First-principles data

* Nb<sub>2</sub>Co<sub>2</sub>GeSi (space group Pmc2<sub>1</sub>, no. 26), at 12 gigapascals: PET-OMat-S (machine-learned potential) volume 13.2 A^3/atom
* Sn<sub>2</sub>Zr<sub>2</sub>S<sub>7</sub>Se (space group P3m1, no. 156): PET-OMat-S+D3(BJ) (machine-learned potential) bulk modulus B 40 GPa